Simulation summary

compound; symmetry; case; method; remark; result
conversion of TiCl₄* + Si* to TiCl₃* + SiCl* over Ti₅Si₃(0001) with a mixed Si–Ti termination; -; -; RPBE//rev-vdW-DF2; "the program warned about an electronic state; only an estimate, as no saddle converged"; activation barrier from the separately adsorbed reactants 0.71 eV
h-BN; P63/mmc; C on N's site next to C on N's site, at the measured lattice, charge -1, spin 1/2, about C2v symmetry, nucleus: N with 3 B at 1.43 to 1.46 Å, 2.53 Å from the atom with the most spin, mean of 2 alike; r2SCAN on HSE06 geometries; -; "quadrupole coupling eQVzz/h of ¹⁴N -0.47 MHz; net spin on the atom (in its Voronoi cell) 0.022 electrons"
clean RuAl(110) slab; -; Co atom (bonded to 5 C, and to 2 Al and 2 Ru of the surface) of intact adsorbed CoCp2, adsorption density 1.00 nm⁻²; r2SCAN on r2SCAN+rVV10 geometries; "partly dissociated, with a bond stretched by over 18%; may be in another magnetic state; at best metastable, as a reacted form is lower"; "Bader charge of Co (ground state) -0.07 e; Bader charge of Co (with the core hole, counting its charge) -0.06 e; adsorbate's gain of Bader electrons with the core hole (which overstates the charge transfer) 0.90"
2H-aluminum nitride; -; Al-site vacancy neighboring Y incorporated on the Al sublattice (V_Al–Y_Al), charge -1, spin 1, about Cs symmetry, nucleus: Al with 4 N at 1.86 to 1.90 Å, 1.86 Å from the atom with the most spin, mean of 2 alike; HSE06; the isotropic part lacks core polarization; "principal ²⁷Al hyperfine value (smallest in size) -12.4 MHz; principal ²⁷Al hyperfine value (middle in size) -14.0 MHz; principal ²⁷Al hyperfine value (largest in size) -14.2 MHz"
hydrogen-covered GaN(0001̄); -; neutral Be atom on Ga's site, 0.75 ML H coverage, 1.05 nm² surface cell; RPBE//r2SCAN+rVV10; "r2SCAN+rVV10 missed its lab check; may include the trapping of the dopant's carrier; the polar slab has an unscreened field"; "segregation energy from the sixth atomic layer to the second atomic layer (negative if favourable) -0.63 eV; segregation energy from the sixth atomic layer to the fourth atomic layer (negative if favourable) 0.00 eV"
hexafluorobutadiene adsorbed on bare β-Si3N4(0001); -; coverage 0.67 per nm², reacted: split into C2F3 (on N and Si), C2F2 (on N and Si) and F (on Si), 1 C-C and 1 C-F bonds opened; RPBE-D3//r2SCAN+rVV10; "not checked against measurements; the surface is metastable, as it has a lower form; other products may be lower"; reactive adsorption energy from the gas (negative if exothermic) -6.83 eV
a-SiO₂ slab carrying 1.4 free OH per nm² of surface; -; etch step (*O)3Si(OH) + HF(g) → (*O)2SiF(OH) + *OH (HF breaking the Si-O back bond, with a neighbouring group of the surface as the proton's relay), four-coordinate Si site, Si-O = 1.62/1.64/1.64/1.66 Å in the initial state, 1.64 Å bond dissociates, 1.45 nm² periodic cell; transition-state theory on rev-vdW-DF2//r2SCAN+rVV10; "r2SCAN+rVV10 missed its lab check on barriers; one patch of a glass that a learned potential made; one site of one small amorphous model; other bonds change too; the surface is metastable, as it has a lower form"; "log10 of the rate constant of crossing the barrier in s⁻¹ (from the adsorbed state, 25 °C) -14.5; log10 of the rate constant of crossing the barrier in s⁻¹ (from the adsorbed state, 250 °C) -2.9; log10 of the rate constant of crossing the barrier in s⁻¹ (from the adsorbed state, 600 °C) 3.2"
the transition state of the gas-phase protolysis Ru(NH2)Cl3 + NH3 → Ru(NH2)2Cl2 + HCl; -; singlet path; ωB97X-D3(BJ); -; "magnitude of the imaginary frequency 656 cm-1; total Hirshfeld charge on the first reactant's atoms -0.08 e"
TaN (tantalum nitride); P6̄m2, no. 187; Sb impurity, chemical-potential range limited by precipitation of the pure elements or by vacancies forming spontaneously, without other compounds as competing phases; optB86b-vdW on r2SCAN geometries; the same calculation in r2SCAN missed its lab check; "equilibrium activation energy of diffusion by Ta vacancies, from its most stable site (Ta-rich) 6.89 eV; equilibrium activation energy of diffusion by Ta vacancies, from its most stable site (N-rich) 4.22 eV"
cubic scandium oxide; -; Re incorporated on the Sc sublattice (Re_Sc), Wyckoff 8a site, 6-fold coordinated by O, mean neighbour distance 2.12 Å; HSE06; -; "distance from the Re atom to its nearest neighbour, O (charge +4) 1.87 Å; displacement of the Re atom from the lattice site (charge +4) 0.00 Å; distance from the Re atom to its nearest neighbour, O (charge +3) 1.92 Å; displacement of the Re atom from the lattice site (charge +3) 0.00 Å; distance from the Re atom to its nearest neighbour, O (charge +2) 1.95 Å; displacement of the Re atom from the lattice site (charge +2) 0.00 Å"
AlTi₂C; P6₃/mmc, no. 194; vacancy-assisted Zn migration, on the Al sublattice, in a pair with one Al vacancy; RPBE on r2SCAN geometries; "not checked against measurements; activation energies built on it missed their lab check"; "migration barrier (within the (001) plane) 0.82 eV; top of the highest hop in which the guest moves (above the lowest guest-vacancy pair) 0.56 eV"
amorphous InGaO_x (In/Ga = 1/1); -; "O atom (bonded to 3 In and 1 Ga; 2.36 Å from the defect) at an O vacancy (charge +2; the missing O was bonded to 1 In and 2 Ga; nearest metals Ga at 2.2 Å, Ga at 2.3 Å, In at 2.5 Å, Ga at 2.8 Å and Ga at 3.6 Å)"; r2SCAN; "such values missed their lab check; a learned potential made the glass; the sign means little, as η is near 1"; "quadrupole coupling C_Q of ¹⁷O 3.41 MHz; field-gradient asymmetry η 0.97"
substitutional Be on the Ti site in amorphous Ti₄₂Si₈N₅₀; -; mean across local environments, one per site; RPBE on r2SCAN geometries; "not checked against measurements; a learned potential made the glass"; substitution energy (against bulk Be and bulk Ti) 1.24 eV
NbAl₃ (niobium trialuminide); I4/mmm, no. 139; vacancy-assisted Pt migration, on the Al sublattice, in a pair with one Al vacancy; PBEsol on r2SCAN geometries; the same calculation in r2SCAN missed its lab check; activation energy of diffusion at a fixed vacancy concentration 2.39 eV
substitution equilibrium [Hf(OH)₆]²⁻ + C₄H₆O₅ ⇄ [Hf(C₄H₃O₅)(OH)₃]²⁻ + 3 H₂O in aqueous medium; -; ligand, in any protonation state: L-malate; LC-ωPBE-D3(BJ)/SMD//B3LYP-D4 with no outer waters; not checked against measurements, and ωB97M-V/SMD's mean absolute error on binding constants is 9.3 log units; log10 of the equilibrium constant at 25 °C 25.8
an antiparallel bilayer of GaSe-type AlS on PtS2 midway between AbC AccA and AbC BaaB stacking; -; sites lettered from the bottom, anions in capitals, strained to a common lattice; rev-vdW-DF2; not checked against measurements; "energy relative to AbC AccA stacking 18.52 meV per unit cell; interlayer spacing between the facing atomic planes 3.146 Å; electrostatic potential step (vacuum above minus below) 185.6 mV"
MoCl₄ on the Si-terminated tetragonal MoSi₂(112) surface at an initial Cl coverage of 8.1 atoms/nm²; -; slab area 1.24 × 10⁻¹⁴ cm² per cell; optB88-vdW//rev-vdW-DF2; "the same calculation in rev-vdW-DF2 missed its lab check on clean surfaces; the surface itself rearranges; it may split as it lands; the layer has a lower arrangement that the search missed; may include a further rebuilding of the surface; it binds differently on the clean surface"; change in adsorption energy from the clean surface (positive if weaker) 2.13 eV
In substituting for Cu at the Σ5 (310)[001] symmetric tilt grain boundary in θ-CuAl2; -; one solute atom per 0.91 nm²; r2SCAN; not checked against measurements; "Rice-Wang change in the work of separation per solute atom (negative if embrittling) (solute at its most stable site on either fracture surface) -2.08 eV; change in the work of separation per area (solute at its most stable site on either fracture surface) -0.37 J/m²; free-surface segregation energy from a substitutional site in bulk CuAl2 (negative if bound) (solute at its most stable site on either fracture surface) -2.38 eV"
In-Ga-Zn oxide (amorphous, 2:1:3 metal atomic ratio); -; "Zn atom (bonded to 4 O; 2.93 Å from the defect) at an O vacancy holding one H (charge +1; as H on metal; the missing O was bonded to 4 In; nearest metals In at 2.1 Å, In at 2.2 Å, In at 2.4 Å, In at 2.7 Å and Zn at 3.0 Å)"; HSE06 on r2SCAN geometries; "such values missed their lab check; a learned potential made the glass"; quadrupole coupling C_Q of ⁶⁷Zn 22.1 MHz
AlTa₂C; P6₃/mmc, no. 194; vacancy-assisted Pt migration, on the Al sublattice, in a pair with one Al vacancy; optB86b-vdW on r2SCAN geometries; "not checked against measurements; activation energies built on it missed their lab check"; "migration barrier (within the (001) plane) 0.60 eV; top of the highest hop in which the guest moves (above the lowest guest-vacancy pair) 0.57 eV"
gas-phase ion-pair formation e⁻ + Me2S → SMe⁺ (rearranged) + CH3⁻ + e⁻; -; parent molecule: dimethyl sulfide; PBE0-D3(BJ)//ωB97X-D3(BJ); not checked against measurements; thermochemical threshold energy at 0 K 11.12 eV
monoclinic ZrO2; P21/c; As on O's site, on the O site with 4 Zr neighbours at a mean 2.21 Å, net spin 1 μB at charge +4 and 0 μB at charge +3; r2SCAN; "it has rearranged away from the named sites; one charge is never the lowest (negative U); such values missed their lab check"; "relaxation energy (charge +4, from the geometry of charge +3) 0.77 eV; Huang Rhys factor (charge +4, from the geometry of charge +3) 17; effective phonon energy (charge +4, along the +4/+3 configuration coordinate) 35 meV; relaxation energy (charge +3, from the geometry of charge +4) 0.81 eV; Huang Rhys factor (charge +3, from the geometry of charge +4) 18; effective phonon energy (charge +3, along the +4/+3 configuration coordinate) 36 meV"
an O vacancy near the interface of Al2O3/SiO2 on Si(001); -; 0.9 Å into the amorphous SiO2 from interface 4, the lower (001) face of Si against SiO2, at a site bonded to 2 Si; HISS; "one site in one model; includes a wider rearrangement of the stack; not converged with the cell's size; the same calculation in HSE06 missed its lab check"; effective correlation energy U (charge +1) -1.95 eV
initially clean ZrN(100) after adsorption of 7.2 F atoms per nm²; -; reaction 1/2 F2(g) → F(surface), periodic surface cell, 0.84 nm² in area; RPBE//r2SCAN+rVV10; not checked against measurements; "mean reaction energy (from zero up to this coverage) -4.44 eV; mean reaction energy (from 4.8 per nm² up to this coverage) -4.08 eV"
hydroxylated monoclinic HfO₂(001) slab carrying 7.6 bridging OH groups per square nanometer; -; "band of the bend of OH bonded to two Hf (mixed with the Hf-O stretch of OH bonded to two Hf; the 3rd highest in wavenumber of 3 such; one mode per cell) at the reacting site after the step O-H* + O-MoO2Cl* → (O)2MoO2* + HCl (earlier: MoO2Cl2 binds at O-H and loses Cl as HCl), computational cell 1.1 nm² in area"; rev-vdW-DF2; "not checked against measurements; the product may have lower forms; less sure, as it couples to atoms that were held"; infrared intensity (per cell, field normal to the surface) 24 km/mol
product complex of the gas-phase ligand exchange MoOCl3 + Al(N(CH3)2)3 → MoO(N(CH3)2)Cl2 + Al(N(CH3)2)2Cl; -; S = 1/2; PW6B95-D3(BJ)//ωB97X-D3(BJ); not checked against measurements; enthalpy at 298 K relative to the separated reactants -275.3 kJ/mol
Al/H co-substituted polar orthorhombic HfO₂, Al at 6.25% of the cation sublattice and H at 3.12% of the anion sublattice; -; zero stress, single Hf₃₀Al₂O₆₂H₂ SQS, homogeneous polarization switching via Pbcm, O ions crossing the cation planes; PBEsol; "the same calculation in r2SCAN+rVV10 missed its lab check; real films switch at far lower fields"; "intrinsic coercive field from the path's steepest slope (forward) 18.0 MV/cm; intrinsic coercive field from the path's steepest slope (backward) 15.1 MV/cm"
In3AlAs4; P-43m; Sc on Al's site, an ordered alloy; DD-RSH-CAM; -; "distance from the Sc atom to its nearest neighbour, As (charge 0) 2.62 Å; displacement of the Sc atom from the lattice site (charge 0) 0.01 Å"
unsupported 8-cation-layer slab model of the (011̄2) surface of α-Al₂O₃ (corundum, R3̄c); -; indices w.r.t. 4.8×4.8×13.0 Å cell, O swapped for 2 Cl on both sides, 1× per side per 24 Å²; r2SCAN+rVV10; "not checked against measurements; the k-mesh can miss a band edge"; "ionisation energy (mean of both faces) 8.02 eV; electron affinity (mean of both faces) 2.80 eV; theoretical band gap (counting any surface states) 5.22 eV"
In-Ga-Zn oxide (amorphous, 1:4:1 metal atomic ratio); -; "O atom (bonded to 1 In and 2 Ga; 2.26 Å from the defect) at an O vacancy with one H 3.1 Å away (charge -1; as H on metal; the missing O was bonded to 3 Ga; the metals nearest to the vacant site are Ga at 1.6 Å, Ga at 2.3 Å, Ga at 2.6 Å, Ga at 3.0 Å and Zn at 3.2 Å)"; r2SCAN; "not checked against measurements; a learned potential made the glass; it may ionize in a larger cell; metals trap two of the electrons, and in HSE06 such forms are almost never as stable as charge +1; includes a lasting rearrangement of the glass; without the cell's charged background, about 0.2 eV higher per unit of positive charge; with the core hole its sign may differ"; "initial-state O 1s binding-energy shift (relative to its element's mean in the defect-free film) 0.13 eV; initial-state O 1s binding-energy shift (relative to the same atom without the defect) 0.32 eV"
SiC (silicon carbide); F4̄3m, no. 216; oxygen interstitial at the Si-core 90-degree Shockley partial, Burgers vector 1/6⟨112⟩, line along ⟨110⟩, glide plane (111), core structure: glide set, with the double-period reconstruction, one defect per 12.3 Å of line; r2SCAN; -; "distance from O to its nearest atom (in the bulk, charge 0) 1.40 Å; Löwdin charge of O (in the bulk, charge 0) -0.58 e; relaxation volume (in the bulk, charge 0) 10.3 Å³"
Si–Ge bond cleavage in Si(GeH₃)(OH)F-GeH₃ (a cluster model of SiGe) by HF₂⁻ in aqueous solution; -; 3 added explicit waters, c(etchant) = 1 mol/L, along the associative path; ωB97M-V/C-PCM//B3LYP-D4; "this method missed its lab check; the change with temperature is unreliable; the vibrations don't confirm a saddle; ωB97M-V's barriers for Ge and SiGe are far above those from measured etch rates"; log10 of the Eyring rate per bond in s⁻¹ (80 °C, 1 mol/L of etchant) 6.0